Simulation summary

With rev-vdW-DF2, we obtain for CCHC adsorbed on the Ru(0001) surface precovered with 3.9 × 10^14 CO/cm² (slab area 1.02 × 10⁻¹⁴ cm² per cell) a shortest bond from adsorbate C to surface Ru of 1.98 Å, a C-C bond length within the adsorbate of 1.46 Å and a C-H bond length within the adsorbate of 1.10 Å.